the gas-phase dissociative electron attachment e⁻ + SiMe3(OPh) → SiMe2(OPh) + CH3⁻ / PBE0-D3(BJ)//ωB97X-D3(BJ) (remark: not checked against measurements) / 0 K thermochemical limit for the reaction: 3.90 eV
the gas-phase ion-pair formation e⁻ + HfCp(NH2)3 → Hf(NH2)3⁺ + Cp⁻ + e⁻ / PBE0-D3(BJ)//ωB97X-D3(BJ) (remark: not checked against measurements) / 0 K thermochemical limit for the reaction: 8.26 eV
the gas-phase dissociative ionization e⁻ + SiH2(PMe3) → SiH(PMe3)⁺ + H + 2 e⁻ / ωB97M-V//ωB97X-D3(BJ) (remark: not checked against measurements) / 0 K thermochemical limit for the reaction: 9.37 eV
gas-phase dissociative electron attachment e⁻ + SiCl3(acac) → SiCl2(acac) + Cl⁻, acac: acetylacetonato / PBE0-D3(BJ)//ωB97X-D3(BJ) (remark: not checked against measurements) / 0 K thermochemical limit for the reaction: -0.68 eV
OH⁻ + TiCl2 fragmentation channel in DEA to gaseous TiCl2(OH) / B2GP-PLYP-D3(BJ)//ωB97X-D3(BJ) (remark: not checked against measurements) / 0 K thermochemical limit for the reaction: 3.22 eV
e + Pd(OAc)2 → OAc + Pd(OAc)+ + 2e (dissociative ionization, gas phase) / PBE0-D3(BJ)//ωB97X-D3(BJ) (remark: not checked against measurements) / 0 K thermochemical limit for the reaction: 11.85 eV
gas-phase ion-pair formation e⁻ + WF6(NHMe2) → WF5(NHMe2)⁺ + F⁻ + e⁻ / r2SCAN-D4//ωB97X-D3(BJ) (remark: not checked against measurements) / 0 K thermochemical limit for the reaction: 8.55 eV
gas-phase dissociative ionization e⁻ + C2H3F → CHF=CH⁺ (rearranged) + H + 2 e⁻, parent molecule: fluoroethylene / r2SCAN-D4//ωB97X-D3(BJ) / 0 K thermochemical limit for the reaction: 13.41 eV
the gas-phase ion-pair formation e⁻ + AlH(OMe) → AlH⁺ + OCH3⁻ + e⁻ / r2SCAN-D4//ωB97X-D3(BJ) (remark: not checked against measurements) / 0 K thermochemical limit for the reaction: 10.18 eV
reaction YCl3(CO)(g) + e⁻ → YCl3(g) + CO⁺(g) + 2e⁻ / CCSD(T)//ωB97X-D3(BJ) (remark: not checked against measurements) / 0 K thermochemical limit for the reaction: 14.61 eV
InH2 + Cl⁻ channel of DEA to gaseous InH2Cl / r2SCAN-D4//ωB97X-D3(BJ) (remark: not checked against measurements) / 0 K thermochemical limit for the reaction: 0.60 eV
gas-phase ion-pair formation e⁻ + Te(SiMe3) → Te⁻ + SiMe3⁺ + e⁻ / ωB97M-V//ωB97X-D3(BJ) (remark: not checked against measurements) / 0 K thermochemical limit for the reaction: 7.11 eV
reaction Os(OH)4(g) + e⁻ → Os(OH)3(g) + OH⁺(g) + 2e⁻ / CCSD(T)//ωB97X-D3(BJ) (remark: not checked against measurements; a ground state's spin is unsure) / 0 K thermochemical limit for the reaction: 16.08 eV
gas-phase dissociative ionization e⁻ + AlH3(NCMe) → AlH3 + MeCN⁺ + 2 e⁻, NCMe: acetonitrile / B2GP-PLYP-D3(BJ)//ωB97X-D3(BJ) (remark: not checked against measurements) / 0 K thermochemical limit for the reaction: 12.94 eV
the gas-phase dissociative ionization e⁻ + HfF(OH)2 → Hf(OH)2⁺ + F + 2 e⁻ / PBE0-D3(BJ)//ωB97X-D3(BJ) (remark: not checked against measurements) / 0 K thermochemical limit for the reaction: 13.09 eV
dissociative electron attachment to gas-phase AlCl yielding Cl⁻ and Al / B2GP-PLYP-D3(BJ)//ωB97X-D3(BJ) (remark: not checked against measurements) / 0 K thermochemical limit for the reaction: 1.64 eV